Computed values

1. tetragonal Ba3In2O6(001) on a zinc-blende AlSb(110) substrate: r2SCAN+rVV10 with HSE06 band edges ΔE_v (Ba3In2O6 relative to AlSb) -1.94 eV, ΔE_c (Ba3In2O6 relative to AlSb) -1.38 eV